r2SCAN predicts that Ca2PtGe2Si (Fmmm) has a mean Bader effective charge QB of Ca of 1.44 e, a mean Bader effective charge QB of Pt of -1.61 e, a mean Bader effective charge QB of Ge of -0.66 e and a mean Bader effective charge QB of Si of 0.05 e.
r2SCAN+rVV10 gives RbSrVSe4 (P21/m) a number of 4p electrons per rubidium atom in filled states of 6.0, an occupied Rb 4p band center relative to the valence band maximum of -10.36 eV, a number of 3d electrons per vanadium atom in filled states of 3.8, an occupied V 3d band center relative to the valence band maximum of -2.23 eV, a number of 4p electrons per selenium atom in filled states of 4.8 and an occupied Se 4p band center relative to the valence band maximum of -1.87 eV.
r2SCAN predicts that CoZn3 (P63/mmc) has a bare conduction-electron plasma energy Ep of 3.66 eV, a lowest of the three principal unscreened plasma energies of 2.66 eV, a lowest plasmon energy of 14.48 eV, a −Re(ε)/Im(ε) at a wavelength of 633 nm of 0.34, an αs (opaque sample) of 38 % and a T_vis of a 10 nm film of 24 %.
r2SCAN gives AgCd2IO6 (R3) a mean Bader effective charge QB of Ag of 0.74 e, a mean Bader effective charge QB of Cd of 1.37 e, a mean Bader effective charge QB of I of 3.52 e and a mean Bader effective charge QB of O of -1.17 e.
r2SCAN gives Cu3AsS (P21/m) a CIELAB lightness L* of 73, a CIE 1976 a* coordinate of 14, a b* coordinate in CIELAB colour space of 49 and a chroma in the CIE L*a*b* colour space of 51.
HSE06 gives PtSnF6 (C2/m) a computed direct gap Eg^dir of 3.50 eV, a computed band gap with SOC of 3.30 eV and a computed spin-orbit-corrected direct band-gap energy of 3.32 eV.
r2SCAN gives Fe5Ge (Cmmm) a spectral width of the indefinite-permittivity range of 0.00 eV and an average interband ε₂ between 800 and 2500 nm of 39.
r2SCAN gives Hf3Ni2Cu3 (P-62m) a number of 5d electrons per hafnium atom in filled states of 3.2, an occupied Hf 5d band centre relative to EF of -2.67 eV, a number of 3d electrons per nickel atom in filled states of 8.8, an occupied Ni 3d band centre relative to EF of -2.66 eV, a number of 3d electrons per copper atom in filled states of 9.7 and an occupied Cu 3d band centre relative to EF of -3.33 eV.
r2SCAN gives Ti3SnN (Cmcm) (remark: metallic, and in good metals electrons carry most of the heat) an electronic thermal conductivity from the Wiedemann–Franz law at 300 K of 14 W/m·K, a Pugh's ratio B/G of 2.10, a longitudinal sound velocity of 6.26 km/s, a transverse sound velocity of 3.38 km/s, an average acoustic velocity of 3.77 km/s, a Debye characteristic temperature of 456 K and a κL,min of 1.2 W/m·K.
r2SCAN gives Sr2NiPd4Ga3 (P-4m2) a heat of formation of -0.61 eV per atom.
r2SCAN predicts that AlTi3N2 (P63/mmc) has a spectral width of the indefinite-permittivity range of 0.00 eV and an average interband ε₂ between 800 and 2500 nm of 40.
r2SCAN predicts that Mg8IrCu2 (C2/m) has a bare conduction-electron plasma energy Ep of 5.45 eV, a lowest of the three principal unscreened plasma energies of 4.63 eV, a lowest plasmon energy of 12.31 eV, a −Re(ε)/Im(ε) at a wavelength of 633 nm of 0.68, an αs (opaque sample) of 25 % and a T_vis of a 10 nm film of 23 %.
r2SCAN+rVV10 predicts that the Mössbauer signal from 119Sn nuclei in EuHgSnS4 (Ama2) has a Sn Mössbauer shift δ (w.r.t. CaSnO3 or SnO2) of 1.47 mm/s, a ΔEQ(Sn) of 0.74 mm/s, an electric field gradient Vzz at Sn of -8.42 ×10²¹ V/m² and a quadrupole asymmetry parameter for tin of 0.63.
r2SCAN predicts that Y3Ir2PdAl3 (P-62m) has a CIELAB lightness L* of 75, a CIE 1976 a* coordinate of 2, a b* coordinate in CIELAB colour space of -4 and a chroma in the CIE L*a*b* colour space of 5.
r2SCAN predicts that ScRuSn (I4/mmm) has a N(EF) including spin-orbit coupling of 0.27 per eV per atom.
HSE06 predicts that C12H14N4O2 (P21/c) has a computed direct gap Eg^dir of 4.20 eV and a computed band gap with SOC of 4.13 eV.